{"formula": "tetragonal SrCu2AlS4", "sg": "I-42m", "xc": "DFT-r2SCAN", "electrons per atom (filled shells, Cu 3d)": 9.6, "band centre from the Fermi level (filled shells, Cu 3d) [eV]": -2.28, "electrons per atom (filled shells, Al 3p)": 1.6, "electrons per atom (filled shells, S 3p)": 5.0, "band centre from the Fermi level (filled shells, S 3p) [eV]": -3.31}
{"formula": "orthorhombic Sc3TiGa4", "sg": "Pmma", "xc": "DFT-r2SCAN", "electrons per atom (filled shells, Ga 4p)": 2.4, "band centre from the Fermi level (filled shells, Ga 4p) [eV]": -2.88}